1. ZrNbHgC (P63mc): r2SCAN shear modulus 75 GPa, Young's modulus 193 GPa
2. Hf3C2O (C2/m): PBEsol shear modulus 159 GPa, Young's modulus 389 GPa
3. SrZnPF (P4/nmm): r2SCAN shear modulus 38 GPa, Young's modulus 96 GPa
4. Y4Pd2InGe4 (C2/m): r2SCAN shear modulus 55 GPa, Young's modulus 139 GPa
5. Zn3Te2Se (Imm2): r2SCAN+rVV10 shear modulus 27 GPa, Young's modulus 69 GPa
6. KYO2 (R-3m): r2SCAN shear modulus 55 GPa, Young's modulus 137 GPa
7. Sr2Ga3Sn (Fmmm): r2SCAN shear modulus 37 GPa, Young's modulus 89 GPa
8. NiRh2Te2 (Ibam): r2SCAN shear modulus 57 GPa, Young's modulus 151 GPa
9. BaMn2Ru4O11 (C2/c): r2SCAN shear modulus 77 GPa, Young's modulus 202 GPa
10. PbCuF6 (P-1): r2SCAN+U shear modulus 19 GPa, Young's modulus 47 GPa
11. HfRhZn (Cmcm): r2SCAN+rVV10 shear modulus 72 GPa, Young's modulus 189 GPa
12. Ti3SnO8 (Immm): r2SCAN+rVV10 shear modulus 110 GPa, Young's modulus 284 GPa
13. NaNb3O8 (sodium triniobate) (Pmmn): r2SCAN shear modulus 25 GPa, Young's modulus 67 GPa
14. Cd2SeS (Pna21): r2SCAN+rVV10 shear modulus 15 GPa, Young's modulus 41 GPa
15. Ga2MoO6 (P42/mnm): r2SCAN+rVV10 shear modulus 103 GPa, Young's modulus 268 GPa
16. Fe3P (triiron phosphide) (Fm-3m): r2SCAN shear modulus 67 GPa, Young's modulus 180 GPa